{"compound": "NaMgZnBO3Br2", "space_group": "R3", "method": "SevenNet-l3i5 (machine-learned potential)", "lowest optical phonon at the zone centre (negative if imaginary) [cm⁻¹]": 35.19}
{"compound": "CuGeF6", "space_group": "P-1", "system": "-1.5% biaxial strain in the (001) plane, other dimensions held", "method": "PBEsol", "lowest optical phonon at the zone centre (negative if imaginary) [cm⁻¹]": 113.3}